Calculated properties

## amorphous InGaZnO4 (cooled at 3 K/ps), O atom (neighbours Ga at 1.83 Å (which has 4 O), Ga at 1.84 Å (4 O), In at 2.25 Å (6 O); 2.84 Å from the defect) at interstitial H (charge -1; as H on metal; nearest metals In at 1.7 Å, Zn at 2.5 Å, Ga at 2.7 Å, Ga at 2.7 Å and Ga at 3.6 Å)
LAK ΔSCF on r²SCAN geometries results
remark: not checked against measurements; a learned potential made the glass; usually not the lowest form at this charge; includes a lasting rearrangement of the glass; without the cell's charged background, about 0.2 eV higher per unit of positive charge
core-level O 1s binding-energy shift (relative to its element's mean in the defect-free film): -0.62 eV